1. YCoSb2 in P4/nmm, H_{i}[0], 32-atom supercell, referenced to the pure elements: HSE (remark: doubtful: it includes the strain energy of another functional's geometry) E_form 0.38 eV
2. MgRuO4 in P2/c, (001) surface, 12.6 Å film: GGA-PBEsol density of states within about 0.2 eV of the Fermi energy 0.660 states/eV per atom
3. HfTiF6 in Fm-3m, Lu_{Hf}, 1 out of 4: r²SCAN (remark: doubtful: the run may have ended in a false, metastable or unconverged electronic or spin state) density of states within about 0.4 eV of the Fermi energy 0.380 states/eV per atom
4. Ca2PbBr6, S substituting for Br (next to 1 Ca and 2 Pb) in a sheet, 1 in 18: r2SCAN+rVV10 (remark: doubtful: it includes the strain energy of another functional's geometry) energy of substitution 2.54 eV